Computed values

Within r2SCAN, SnGeO4 (P321, #150) (at a pressure of 1 GPa) is found to have a hole effective mass mh* harmonically averaged over directions of 1.355 m0.
Within PBEsol, TaNO (C2/m) (-1.5% uniaxial strain along [010], other dimensions held) is found to have a hole effective mass mh* harmonically averaged over directions of 1.007 m0, a strain energy per atom of 4.130 meV/atom and a uniaxial normal stress (compression negative) of -6.249 GPa.
Mg2GeSiN4 (P2_1, #4) (ε_biax = +1% in the (010) plane, all other strains zero) was studied in PBE+D3, where its hole effective mass mh* harmonically averaged over directions equals 1.562 m0.
NaAgBr2 (P3m1) was studied in vdW-DF2, where its hole effective mass mh* harmonically averaged over directions equals 1.281 m0.
Cd3Mg3S5Se (P3m1) was studied in WC, where its hole effective mass mh* harmonically averaged over directions equals 0.521 m0.
Within PBEsol, CuCNSe (R3m, #160) is found to have a hole effective mass mh* harmonically averaged over directions of 0.472 m0, a polycrystalline shear modulus in the Voigt-Reuss-Hill approximation of 14.92 GPa, a Hill-averaged Young's modulus of 40.55 GPa, a single-crystal elastic constant C11 of 53.43 GPa and a single-crystal elastic constant C12 of 30.97 GPa.
CsAlSiO4 (P6_3, #173) was studied in r2SCAN (remark: doubtful), where its hole effective mass mh* harmonically averaged over directions equals 1.716 m0.
Within mBJ, Pb3ZrSn2O9 (Pmm2, #25) is found to have a hole effective mass mh* harmonically averaged over directions of 0.882 m0.
Within PBEsol, AlInC3N6 (R3c, #161) is found to have a hole effective mass mh* harmonically averaged over directions of 1.574 m0.
MgB2ZrO6 (R-3, #148) ((0001) in-plane biaxial strain of -1.5%) was studied in PBE, where its hole effective mass mh* harmonically averaged over directions equals 2.119 m0, its strain energy per atom equals 4.579 meV/atom and its ⟨σ∥⟩ (tension positive) equals -4.838 GPa.
Within r2SCAN, TaNb2AsO10 (Pm) is found to have a hole effective mass mh* harmonically averaged over directions of 1.721 m0.
MnN2O6 (Pa-3, #205) ([111] axis strained uniaxially by +1%) was studied in PBEsol, where its hole effective mass mh* harmonically averaged over directions equals 3.567 m0, its maximum spin magnetic moment on a single atom equals 4.491 μ_B, its strain energy per atom equals 0.087 meV/atom and its uniaxial normal stress (compression negative) equals 0.424 GPa.
ZrTi3O8 (Cm) (-2% biaxial strain in the (100) plane) was studied in revPBE (remark: doubtful), where its hole effective mass mh* harmonically averaged over directions equals 4.591 m0.
Within r2SCAN, MgSn3O4 (Pmm2) is found to have a hole effective mass mh* harmonically averaged over directions of 0.588 m0.
Within GLLB-SC, Ca3NSb (Pm-3m, #221) is found to have a hole effective mass mh* harmonically averaged over directions of 0.252 m0.
HfSiC2 (R3m, #160) ([1-100] axis strained uniaxially by +1.5%) was studied in PBEsol, where its hole effective mass mh* harmonically averaged over directions equals 1.034 m0.